First-principles data

Task: estimate the r²SCAN result for Y4SnGeN (Cmcm).
Answer: magnetisation μ_0M 0.033 T and Fermi-level spin polarization 41 %